Calculated properties

Within a fit to the RPA's screening (on r²SCAN's bands), WTeF4 [I4mm] is found to have a range-separation parameter μ of 1.21 Å⁻¹.

Within r2SCAN meta-GGA, a (0001)-oriented surface of V9Mn8Fe2 [R-3m] is found to have a surface energy γ of 2.58 J/m2.

A (11-1)-oriented surface of Ge2P2Se6 [P21/c] was studied in r²SCAN+D4, where its surface energy γ equals 0.22 J/m2.

BiMnSbSe2S2 [P21] was studied in r²SCAN+rVV10, where its volume equals 24.9 A^3/atom.